the TiSi2(131) surface step HCHO(ad) → CH2(ad) + O(ad) (Strukturbericht C54, Si/Ti-terminated, cell edges a < b < c) was studied in RPBE//rev-vdW-DF2, where its activation barrier relative to the adsorbed reactant equals 0.86 eV and its saddle-point energy with respect to the gaseous reactant equals -0.80 eV. Interstitial Pd in zinc-blende CdS [F-43m] was studied in DD-RSH-CAM, where its minimum Pd–S interatomic distance in charge state +2 equals 2.33 angstrom, its minimum Pd–S interatomic distance in charge state +1 equals 2.41 angstrom and its minimum Pd–S interatomic distance in charge state 0 equals 2.48 angstrom. Ag-segregated Mo(110)/TiN(001) coincidence interface (area per solute 0.84 nm², supercell with 12:10 surface cells, rotation angle 26.2°, in-plane strains in TiN of -1.9% and -4.1%) was studied in r2SCAN meta-GGA (remark: this method missed its lab check; an idealized interface, with no sites tried inside the TiN; the fracture surfaces are metastable), where its free-surface minus interface segregation energy per solute atom (Rice-Wang, negative = embrittling), with the solute on the Mo fracture surface equals -1.32 eV and its segregation-induced change in ideal work of fracture per unit area, solute ending up on the Mo fracture surface equals -0.25 J/m2. a Si dangling bond (backed by two Si and one Ge) with B in place of the Si near the interface of HfO2/SiO2 on Si0.75Ge0.25(001) strained to Si (0.5 Å into the Si0.75Ge0.25 from interface 1, the upper (001) face of Si0.75Ge0.25 against SiO2) was studied in r2SCAN meta-GGA (remark: one site in one model; shallow levels aren't counted), where its thermodynamically stable charge state for EF at the Si0.75Ge0.25 valence band maximum equals 0.00 e and its q (EF at Si0.75Ge0.25 CBM) equals -1 e. gaseous Al(vinyl)2 (name: divinylaluminium) was studied in G0W0@ωB97X-D3(BJ)//ωB97X-D3(BJ) (remark: not checked against measurements), where its IE of occupied level 13, numbered from the top with degenerate levels merged equals 24.0 eV. Within r2SCAN meta-GGA, the carbon-aluminum pair (C_i–Al_Si) in diamond cubic Si (total magnetic moment 0 μB for q = +1 and 1 μB for q = 0, metastable configuration at q = +1) (remark: the same atoms are lower as another defect; one charge would lose its carrier to a band; such values missed their lab check) is found to have a lattice relaxation energy in charge state +1, starting from the relaxed structure of charge state 0 of 0.04 eV, a dimensionless Huang–Rhys coupling constant S for the defect relaxing in charge state +1 from its charge 0 geometry of 2.3, a ħΩ (charge +1, +1/0 configuration coordinate) of 19 meV, a lattice relaxation energy in charge state 0, starting from the relaxed structure of charge state +1 of 0.05 eV, a dimensionless Huang–Rhys coupling constant S for the defect relaxing in charge state 0 from its charge +1 geometry of 2.6 and a ħΩ (charge 0, +1/0 configuration coordinate) of 21 meV. A surface O atom (bonded to Si, and to In of the adsorbate; 0.4 Å below the adsorbate-free surface's top heavy atom) beside the adsorbed product of the step O-InCl2* + Sb(SiMe3)3 → O-InCl(Sb(SiMe3)2)* + SiMe3Cl (earlier: InCl3 monomer binds at O-H and loses Cl as HCl) on silanol-terminated SiO2 (α-cristobalite, (101) face) with 4.9 single ≡Si–OH sites per nm² (adsorbed at an areal density of 0.61/nm²) was studied in r2SCAN+rVV10 (remark: the product may have lower forms), where its O–Si bond length equals 1.59 angstrom and its distance from surface O to the bonded In atom of the adsorbate equals 2.03 angstrom. a Si vacancy with added 2 H near the interface of SiO2 on the polar faces of 4H-SiC (depth 0.7 Å in the 4H-SiC, SiO2 on Si-face (0001), interface 1) was studied in HSE06 hybrid DFT (remark: one site in one model; the defect moves or rebonds away from this site; includes a wider rearrangement of the stack; not checked against measurements), where its binding energy (positive if bound) relative to 2 free H atoms (Fermi level at mid-gap of 4H-SiC) equals 6.80 eV. CO(ads) on F-precovered Mo(110) with an F areal density of 10.7 × 10^14 cm⁻² (1.12 nm² of surface per periodic cell) was studied in optB88-vdW//rev-vdW-DF2 (remark: the same calculation in rev-vdW-DF2 missed its lab check on clean surfaces; the layer rearranges into a higher form than its reference, and a lower one may exist; the layer has a lower arrangement that the search missed), where its Ead (negative = bound) equals -1.50 eV and its adsorption energy penalty vs. the clean surface (positive = weaker binding) equals 0.41 eV. The vacancy-molybdenum pair (V_In–Mo_In) in cubic In2O3 (In sites with 6 O ligands, mean bond length 2.19 Å, and 6 O ligands, mean bond length 2.19 Å, net spin moment 0 μB when the charge is +2 and 1 μB when it is +1, metastable geometry at charge +1) was studied in DD-r2SCAN (remark: one charge is never the lowest (negative U); such values missed their lab check), where its lattice relaxation energy in charge state +2, starting from the relaxed structure of charge state +1 equals 1.07 eV, its dimensionless Huang–Rhys coupling constant S for the defect relaxing in charge state +2 from its charge +1 geometry equals 28, its ħΩ (charge +2, +2/+1 configuration coordinate) equals 35 meV, its lattice relaxation energy in charge state +1, starting from the relaxed structure of charge state +2 equals 1.19 eV, its dimensionless Huang–Rhys coupling constant S for the defect relaxing in charge state +1 from its charge +2 geometry equals 32 and its ħΩ (charge +1, +2/+1 configuration coordinate) equals 33 meV. A free-standing 0.69 nm thick (111) film of Al [Fm-3m] (3 atomic layers, 300 K, current along [1-21]) was studied in RPBE on rescaled r2SCAN geometries (remark: not checked against measurements), where its conductance per unit width in the ballistic limit (Fermi energy shifted by -0.1 eV) equals 11.6 G₀/nm. The silicon-aluminum pair (Si_N–Al_Si) in beta-Si3N4 [No. 176] (N site type: 3 × Si at mean 1.74 Å, spin polarization 0 μB at q = 0 and 1 μB at q = -1, metastable minimum used for q = 0) was studied in DD-r2SCAN + one-dimensional multiphonon theory with HSE06 coupling (remark: a lower electronic state was found; one charge is never the lowest (negative U); the pair isn't bound at some charges; such values missed their lab check badly, and real capture can be far faster), where its direct nonradiative multiphonon electron capture cross section at T = 300 K, initial charge state 0 equals 1.6e-23 cm².